Simulation summary

- Sc3Ga2Al3N8 in P3m1, neutral Al vacancy (site 3 of 3), 64-atom cell: LDA (remark: doubtful: the moment doesn't fit the electron count, so bands are partly filled on this k-mesh) net spin moment of the cell 1.414 μB, largest spin moment on one atom 0.522 μB
- B2 iron monosilicide, tin atom occupying a silicon lattice site (Sn_Si), 1 of 16 replaced: SG4 substitution energy 3.00 eV
- Mg2InN in R-3m, (11-20) surface, 9.6 Å film: r2SCAN+D3(BJ)-ATM surface energy 1.33 J/m²
- hexagonal ordered BaZnSi₀.₅Sn₀.₅ (11-20) in P-6m2, 9.0-Å-thick slab: HISS (remark: doubtful: it includes the strain energy of another functional's geometry) surface energy 0.70 J/m²
- monoclinic Mg₅VO₆ in C2/m: HSE06 computed widest gap near the Fermi level 3.059 eV, computed gap between filled and empty levels 3.059 eV, largest spin moment on one atom 2.393 μB
- TiCoSi in P21/m: PET-OMat-S (machine-learned potential) formation energy -0.80 eV per atom
- monoclinic arsenic(III) oxide (As₂O₃) in C2, free-standing 2D crystal, 4-layer: rVV10 electron effective mass 1.25 electron masses
- Ta2VFe3 in P63/mmc: PBEsol+SOC computed band gap 0.00 eV
- tetragonal AgCuAsO₄ in I-4, neutral silver-on-copper antisite defect (Ag_Cu), 28-site supercell: B3LYP (remark: doubtful) computed widest gap near the Fermi level 1.413 eV, computed gap between filled and empty levels 1.413 eV, net spin moment of the cell 2.001 μB
- trigonal MgYPt₂Si₂ (11-20) in P-3m1, 8.4-Å-thick slab: v2-sregTM work function 4.31 eV
- Zr3N2 in R3m, (11-20) surface, 6.4 Å film: HISS (remark: doubtful: it includes the strain energy of another functional's geometry) surface energy 2.30 J/m²
- cubic Ti₃Te (1 1 1) in Pm-3m, 11.8-Å-thick slab: r2SCAN work function 3.84 eV
- monoclinic hafnium disilicide (HfSi₂) in C2/c, nickel atom occupying a hafnium lattice site (Ni_Hf), 1 of 10 replaced: MACE-MPA-0 (machine-learned potential) substitution energy 2.56 eV
- cubic TaRu₂In in Fm-3m: PBEsol density of states within about 0.2 eV of the Fermi level 0.155 states/eV per atom, mean Fermi velocity 2.757 10⁵ m/s
- triclinic ordered Sn₀.₃₇₅Ge₀.₆₂₅Se₀.₁₂₅Te₀.₈₇₅ in P1, gallium atom occupying a germanium lattice site (Ga_Ge) (site 5 of 5), 1 of 10 replaced: PBEsol substitution energy -0.22 eV
- tetragonal ordered PbSe₀.₇₅Te₀.₂₅ (1 1 0) in P4/mmm, 15.5-Å-thick slab: HSE06 mean distance to the nearest neighbour 2.972 Å, distance between the film's outermost nuclei 12.93 Å, shortest distance between two atoms 2.878 Å
- Zn7S6Te in Cm, neutral S vacancy (site 5 of 6), 42-atom cell: revPBE0 computed widest gap near the Fermi level 3.076 eV, computed gap between filled and empty levels 3.076 eV
- cubic ZnSn₂ in Fm-3m, neutral hydrogen in an interstitial position (Hᵢ), 24-site supercell, μ_Sn at the Sn-rich limit: r2SCAN formation energy 1.13 eV
- monoclinic Ba₂CuP₂O₈ (0 0 1) in C2/m, 19.8-Å-thick slab: HISS (remark: not the ground state) magnetic moment 0.08 μB per atom
- rhombohedral FeGa in R-3m, aluminum atom occupying a gallium lattice site (Al_Ga) (site 3 of 3), 1 of 13 replaced: r2SCAN density of states within about 0.4 eV of the Fermi level 0.453 states/eV per atom, spin polarisation near the Fermi level -57.48 %, net spin moment of the cell 30.88 μB, largest spin moment on one atom 2.729 μB
- α-tungsten carbide, iron atom occupying a tungsten lattice site (Fe_W), 1 of 18 replaced: PBEsol substitution energy 1.90 eV
- trigonal Cd₅HgS₂Te₄ in P3m1, arsenic atom occupying a tellurium lattice site (As_Te) (site 4 of 4), 1 of 12 replaced: SevenNet-l3i5 (machine-learned potential) substitution energy 0.76 eV
- baddeleyite-type titania, manganese atom occupying a titanium lattice site (Mn_Ti), 1 of 8 replaced: HSE06 lattice constant a 4.796 Å, lattice constant b 4.773 Å, lattice constant c 5.071 Å, mean distance from the doped site to its 7 nearest neighbours 2.025 Å, change in volume per atom -0.190 %
- rhombohedral ordered Mg₀.₈Cd₀.₂Te (11-20) in R3m, 4.6-Å-thick slab: SCAN (remark: doubtful: it includes the strain energy of another functional's geometry) surface energy 0.32 J/m²
- monoclinic Nb₃VN₅ in Cm: PBEsol formation energy -1.22 eV per atom
- monoclinic CsAuZnSe₂ in C2/m, neutral zinc monovacancy (V_Zn), 30-site supercell: r2SCAN (remark: doubtful: the moment doesn't fit the electron count, so bands are partly filled on this k-mesh) net spin moment of the cell 1.511 μB, largest spin moment on one atom 0.206 μB
- KHSeO3 in P-1, (001) surface, 11.7 Å film: r2SCAN+D4 computed band gap 4.94 eV
- Cu4Zn2Si2S6TeSe in Pm: PBEsol formation energy -0.48 eV per atom
- hexagonal TiPo in P6₃/mmc: HSE06 computed band gap 0.00 eV
- BaHfSe3 in P-1: HSE06 computed band gap 0.90 eV
- tetragonal FeRh₆Pt in P4/mmm: PBEsol lattice constant a 5.346 Å, lattice constant c 3.772 Å
- hexagonal ordered Hf₀.₅Ti₀.₅As₀.₅P₀.₅ in P6₃mc, neutral titanium self-interstitial (Tiᵢ), pure-element reservoirs, 32-atom supercell: optB88-vdW (remark: doubtful: it includes the strain energy of another functional's geometry) formation energy 2.19 eV